## BiFeO3 (P4mm), +1.2% uniaxial strain along [110]
r²SCAN+rVV10 results
net magnetic moment μ: 0.00 μ_B/atom
experimental value: BiFeO3 (perovskite): saturation moment per atom 0.01 μB (in a saturating field, 5 K, weak ferromagnetism of canted antiferromagnet, epitaxial film, SQUID magnetometry)

## UPtGa$_5$ (P4/mmm)
DFT (PBEsol) results
remark: doubtful
net magnetic moment μ: 0.10 μ_B/atom